Calculated properties

1. monoclinic hafnium oxide, (Mg_{Hf}–V_{O}) defect complex, charge -1, spin 1/2, on the O site with 3 Hf at a mean 2.08 Å, about C1 symmetry, nucleus: Hf with 6 O at 2.03 to 2.23 Å, with the most spin: HSE06 (remark: hardly checked against measurements for such a metal; the orbital term is left out, and may be large; the isotropic part lacks core polarization) ¹⁷⁷Hf A-tensor eigenvalue of smallest magnitude 206 MHz, ¹⁷⁷Hf principal hyperfine coupling constant (middle by magnitude) 214 MHz, largest-magnitude principal value of the ¹⁷⁷Hf hyperfine tensor 254 MHz